LiTa3Rh4Sb4 [I-42m]
functional: r²SCAN
formation energy: -0.7 eV/atom

CaBiIn2O6 [R3]
functional: r²SCAN
electron density of states mass: 0.60 m_e
effective density of conduction states at 300 K: 1.2e+19 per cm³
distance to the next conduction band of its spin: 3.11 eV
hole mass: 11 m_e
hole density of states mass: 19 m_e
effective density of valence states at 300 K: 2.1e+21 per cm³

SnRuSbO6 [P42nm]
functional: r²SCAN
formation energy: -1.5 eV/atom

Mg3CuAg2In3 [P-62m]
functional: r²SCAN
plasma frequency: 6.09 eV
rms Fermi velocity: 9.44 ×10⁵ m/s
resistivity times mean free path: 13.6 ×10⁻¹⁶ Ω m²
lowest plasma frequency: 5.78 eV
highest plasma frequency: 6.66 eV
resistivity times mean free path along best axis: 11.6 ×10⁻¹⁶ Ω m²

Cs2CrPu3O12 [C2/m]
functional: r2SCAN+U
nearest neighbours (Pu–O): 1.89 Å
nearest neighbours (Cr–O): 1.94 Å
nearest neighbours (Cs–O): 3.27 Å

C5H6O4 [P-1]
functional: r2SCAN+rVV10
energy above hull: 173 meV/atom
cohesive energy: 4.87 eV/atom
density: 1.61 g/cm³

Y6ScZn2 [C2/m]
functional: r²SCAN
plasma frequency: 2.24 eV
rms Fermi velocity: 2.55 ×10⁵ m/s
resistivity times mean free path: 27.0 ×10⁻¹⁶ Ω m²
lowest plasma frequency: 1.76 eV
highest plasma frequency: 2.66 eV
resistivity times mean free path along best axis: 21.0 ×10⁻¹⁶ Ω m²

K4HfSb2F14 [P-1]
functional: r²SCAN
electrons per atom (filled shells, Sb 5p): 1.2
band centre from the valence band top (filled shells, Sb 5p): -3.41 eV
electrons per atom (filled shells, F 2p): 5.6
band centre from the valence band top (filled shells, F 2p): -2.95 eV